Compound & Space group & Case & Theory & E$_{surf}$ [J/m²] \\
\hline
indium aluminum antimonide InAlSb$_{2}$ & P$\bar{4}$m2, #115 & (100) face, 15.7 Å film & r²SCAN & 0.53 \\